Simulation summary

Formula & Space group & Method & Remark & Result \\
\hline
Hg$_{4}$ZnS$_{5}$ & R3m & MACE-MPA-0 (machine-learned potential) & - & elastic stiffness constant C$_{44}$ 14.51 GPa \\
PbAs$_{2}$O$_{6}$ & P$\bar{3}$1m & DFT (PBE) & - & elastic stiffness constant C$_{44}$ 40.14 GPa; VRH Poisson's ratio 0.291; polycrystalline longitudinal sound velocity 5.416 km s⁻¹; polycrystalline shear wave velocity 2.939 km s⁻¹; Debye temperature from elastic constants 412.6 K \\
YLuV2O8 & I-4m2 & PET-MAD-S 1.6+D3(BJ) (machine-learned potential) & - & elastic stiffness constant C$_{44}$ 48.79 GPa \\
K$_{4}$BePAs & R3m & PET-MAD-S 1.6 (machine-learned potential) & - & elastic stiffness constant C$_{44}$ 4.41 GPa; VRH Poisson's ratio 0.316; polycrystalline longitudinal sound velocity 3.910 km s⁻¹; polycrystalline shear wave velocity 2.028 km s⁻¹; Debye temperature from elastic constants 210.9 K \\
Be$_{3}$ZnSTe$_{3}$ & R3m & RPBE & doubtful & elastic stiffness constant C$_{44}$ 31.41 GPa \\
InAu$_{2}$Bi & P$\bar{6}$m2 & PET-OMAD-S (machine-learned potential) & - & elastic stiffness constant C$_{44}$ 20.67 GPa; VRH Poisson's ratio 0.402 \\
LuGaO$_{3}$ & R3c & DFT (PBEsol) & - & elastic stiffness constant C$_{44}$ 68.45 GPa; highest Γ-point phonon frequency of the simulation cell 644.4 cm⁻¹ \\
ZrTiInN & P$\bar{6}$m2 & SevenNet-0 (machine-learned potential) & - & elastic stiffness constant C$_{44}$ 44.35 GPa \\
Ta3Co3Ge2Si & P-62m & SevenNet-l3i5 (machine-learned potential) & - & elastic stiffness constant C$_{44}$ 92.14 GPa; highest Γ-point phonon frequency of the simulation cell 413.7 cm⁻¹ \\
Hf$_{2}$Zr$_{4}$Ni$_{3}$Pt$_{3}$Ge$_{6}$ & P$\bar{4}$m2 & PET-OMat-S (machine-learned potential) & - & elastic stiffness constant C$_{44}$ 72.72 GPa; highest Γ-point phonon frequency of the simulation cell 246.4 cm⁻¹; ΔE$_{mix}$ vs. P$\bar{4}$m2 Zr$_{2}$NiPtGe$_{2}$ and P$\bar{4}$m2 Hf$_{2}$NiPtGe$_{2}$ 0.207 meV/atom \\
Na$_{3}$LiNb$_{4}$N$_{8}$ & R$\bar{3}$m & MACE-MPA-0 (machine-learned potential) & - & elastic stiffness constant C$_{44}$ 36.35 GPa; highest Γ-point phonon frequency of the simulation cell 624.0 cm⁻¹; VRH Poisson's ratio 0.262; polycrystalline longitudinal sound velocity 6.899 km s⁻¹; polycrystalline shear wave velocity 3.917 km s⁻¹; Debye temperature from elastic constants 565.8 K \\
NiCu$_{2}$Al$_{3}$ & P$\bar{3}$m1 & PET-OMat-S (machine-learned potential) & - & elastic stiffness constant C$_{44}$ 41.32 GPa \\